First-principles data

At the MACE-MPA-0 (machine-learned potential) level, ordered V₂Se₀.₂₅S₀.₇₅ (I4mm, tetragonal) (remark: doubtful: it includes the strain energy of another functional's geometry) shows an E_mix (ref. V₂Se and V₂S, both P4/nmm) of 0.312 meV atom⁻¹.